Computed values

Ta2NbWC4 in P-6m2, -3% biaxial strain in the (0001) plane; r2SCAN; lattice strain Δd/d0 of the (0001) planes: 1.162 %
β-GaS in P6_3/mmc, no. 194, under biaxial strain of -0.8% in the (0001) plane; PBE+D3(BJ); lattice strain Δd/d0 of the (0001) planes: 0.404 %
TaNBr in P-3m1, no. 164, under biaxial strain of +4.5% in the (0001) plane; PBE+D3(BJ); lattice strain Δd/d0 of the (0001) planes: -3.138 %
PdFe3Li3O8 in R-3m, no. 166, under biaxial strain of -0.8% in the (0001) plane; r2SCAN; lattice strain Δd/d0 of the (0001) planes: 0.524 %
Al6V3Hf3C10 in P-3m1, no. 164, under biaxial strain of -1.5% in the (0001) plane; PBEsol; lattice strain Δd/d0 of the (0001) planes: 0.922 %
W4S7Se in P3m1, no. 156, under biaxial strain of +0.5% in the (0001) plane; PBE+D3(BJ); lattice strain Δd/d0 of the (0001) planes: -0.161 %
Nb2TiHf3N6 in P-3m1, no. 164, under biaxial strain of -0.75% in the (0001) plane; r2SCAN; lattice strain Δd/d0 of the (0001) planes: 0.645 %
Pb3C2Ge in P3m1, no. 156, under biaxial strain of +1.5% in the (0001) plane; PBE; lattice strain Δd/d0 of the (0001) planes: -0.909 %
CuRh in P-6m2, no. 187, under biaxial strain of -1% in the (0001) plane; PBEsol; lattice strain Δd/d0 of the (0001) planes: 0.756 %
GeSi7 in R3, +2.4% biaxial strain in the (0001) plane; PBEsol; lattice strain Δd/d0 of the (0001) planes: -1.393 %
Al2GaScN4 in P3m1, no. 156, under biaxial strain of +1.5% in the (0001) plane; PBEsol; lattice strain Δd/d0 of the (0001) planes: -1.151 %
V2NbTiN4 in P3m1, no. 156, under biaxial strain of -1.5% in the (0001) plane; PBEsol; lattice strain Δd/d0 of the (0001) planes: 0.609 %
GaBNP in P-6m2, no. 187, under biaxial strain of -1.2% in the (0001) plane; PBE+D3(BJ); lattice strain Δd/d0 of the (0001) planes: -0.001 %
SnTaSe4 in P-3m1, no. 164, under biaxial strain of -3% in the (0001) plane; PBE+D3(BJ); lattice strain Δd/d0 of the (0001) planes: 1.665 %
Ta2CdBa3O9 in P-3m1, no. 164, under biaxial strain of +1.5% in the (0001) plane; PBE; lattice strain Δd/d0 of the (0001) planes: -1.117 %
Fe5Si3 in P63/mcm, +2% biaxial strain in the (0001) plane; PBE; lattice strain Δd/d0 of the (0001) planes: -0.915 %
AlGaInAs3 in P3m1, no. 156, under biaxial strain of -1.5% in the (0001) plane; PBE; lattice strain Δd/d0 of the (0001) planes: 0.686 %
ReHfS2Se2 in P-6m2, no. 187, under biaxial strain of +2.4% in the (0001) plane; rev-vdW-DF2; lattice strain Δd/d0 of the (0001) planes: -0.715 %
Ge3Si3N8 in R3, -3.6% biaxial strain in the (0001) plane; PBE; lattice strain Δd/d0 of the (0001) planes: 1.911 %
SiC in P63mc, +1.6% biaxial strain in the (0001) plane; PBE; lattice strain Δd/d0 of the (0001) planes: -0.292 %
TiS2 in P-3m1, no. 164, under biaxial strain of -3% in the (0001) plane; PBE+D3(BJ); lattice strain Δd/d0 of the (0001) planes: 1.240 %
AlFe2BiO6 in R3, no. 146, under biaxial strain of -3% in the (0001) plane; PBE; lattice strain Δd/d0 of the (0001) planes: 3.510 %
Sn3Ge3N8 in P-6, -3% biaxial strain in the (0001) plane; PBEsol; lattice strain Δd/d0 of the (0001) planes: 0.893 %
Sc3In2N5 in R-3m, -1.6% biaxial strain in the (0001) plane; PBEsol; lattice strain Δd/d0 of the (0001) planes: 0.837 %
InGaZnO4 in R3m, -1% biaxial strain in the (0001) plane; PBEsol; lattice strain Δd/d0 of the (0001) planes: 0.959 %
Y2Sc3N5 in R-3m, -3% biaxial strain in the (0001) plane; PBE; lattice strain Δd/d0 of the (0001) planes: 1.366 %
Zn3Hg3S5Se in P3m1, no. 156, under biaxial strain of -1% in the (0001) plane; PBEsol; lattice strain Δd/d0 of the (0001) planes: 0.758 %
delafossite AlCuO2 in R-3m, no. 166, under biaxial strain of -1.2% in the (0001) plane; PBE; lattice strain Δd/d0 of the (0001) planes: 0.370 %
Ni4CoSi10 in R-3m, no. 166, under biaxial strain of +1.2% in the (0001) plane; LDA; lattice strain Δd/d0 of the (0001) planes: -0.718 %
TiBi2MgO6 in R-3, no. 148, under biaxial strain of -3% in the (0001) plane; PBEsol; lattice strain Δd/d0 of the (0001) planes: 1.746 %
MoNbSe4 in P-6m2, -0.8% biaxial strain in the (0001) plane; PBE+D3(BJ); lattice strain Δd/d0 of the (0001) planes: 0.314 %
Mo2SSe2Te in P3m1, no. 156, under biaxial strain of -1.6% in the (0001) plane; PBE+D3(BJ); lattice strain Δd/d0 of the (0001) planes: 0.668 %